Calculated properties

According to r²SCAN, Nd(SO4)(OH) (P21/c) has a bulk over shear modulus of 2.41, a longitudinal sound speed of 5.46 km/s, a transverse sound speed of 2.82 km/s, a mean sound speed of 3.16 km/s, a Debye temperature of 417 K and a minimum lattice thermal conductivity of 1.2 W/(m K).

According to r²SCAN, Sc6NiPt5 (Cmmm) (remark: metallic, and in good metals electrons carry most of the heat) has a bulk over shear modulus of 3.21, a longitudinal sound speed of 4.41 km/s, a transverse sound speed of 2.07 km/s, a mean sound speed of 2.33 km/s, a Debye temperature of 267 K and a minimum lattice thermal conductivity of 0.71 W/(m K).